Calculated properties

According to LAK on r²SCAN geometries, an In atom (neighbours O at 2.08, 2.10, 2.23, 2.26 and 2.28 Å; nearest metal Zn at 3.03 Å; 6.22 Å from the defect) at an O vacancy holding one H (charge 0; as H on metal; the missing O was bonded to 1 Ga and 2 Zn; nearest metals Ga at 1.9 Å, Zn at 1.9 Å, Zn at 2.2 Å, Zn at 3.4 Å and Ga at 3.8 Å) in InGaZnO<sub>4</sub> in the amorphous phase (remark: not checked against measurements; a learned potential made the glass; it may ionize in a larger cell; the isotropic part lacks core polarization; this form is never the stable one in HSE06) has an isotropic hyperfine interaction with the indium-115 nucleus of 62.3 MHz, a principal hyperfine parameter A<sub>ii</sub> of ¹¹⁵In (smallest in magnitude) of 62.0 MHz, an intermediate-magnitude principal value of the ¹¹⁵In hyperfine tensor of 62.0 MHz and a principal ¹¹⁵In hyperfine coupling constant of greatest magnitude of 62.9 MHz.

According to LAK on r²SCAN geometries, an In atom (neighbours O at 1.99, 2.07 and 2.10 Å; nearest metal In at 2.99 Å; 2.8 Å from the defect) at an O vacancy holding one H (charge 0; as H on metal; the missing O was bonded to 3 In; nearest metals In at 2.1 Å, In at 2.2 Å, In at 2.8 Å, In at 2.9 Å and In at 3.5 Å) in amorphous oxide of In and Zn in the atomic ratio 2:1 (remark: not checked against measurements; a learned potential made the glass; the structure isn't a minimum in HSE06; the isotropic part lacks core polarization; this form is never the stable one in HSE06) has an isotropic hyperfine interaction with the indium-115 nucleus of 1685 MHz, a principal hyperfine parameter A<sub>ii</sub> of ¹¹⁵In (smallest in magnitude) of 1610 MHz, an intermediate-magnitude principal value of the ¹¹⁵In hyperfine tensor of 1614 MHz and a principal ¹¹⁵In hyperfine coupling constant of greatest magnitude of 1831 MHz.